Computed values

When Mo7Rh in P4/mmm is calculated with DFT-PBEsol, the enthalpy of formation is 0.1 eV per atom.

When GaInHf₄C₂ in No. 187 is calculated with SevenNet-0 (machine-learned potential), the enthalpy of formation is -0.8 eV per atom.